crystal; space group; case; functional; calculated energy gap [eV]
ordered Ge0.75Si0.25; #166; (10-11)-oriented surface, 3.4 Å thick hydrogen-passivated film; DFT (PBEsol); 2.0
SrPbCl4 (strontium lead chloride); -; (11-20) thin film, t_film ≈ 8 Å, surface ∥ parent {110}_cubic; DFT (PBE); 3.5
Ga2AlPAs2; #44; (010)-oriented surface, 12.0 Å thick film; HSE06@PBE; 1.6
cubic ZrC; -; (001)-oriented surface, 9.4 Å thick film; DFT-LDA; 0.0